First-principles data

Compound; Space group; Theory; Magnetic moment [μB/atom]
Rb2CuCrI6; P-3m1; GGA-PBEsol; 0.30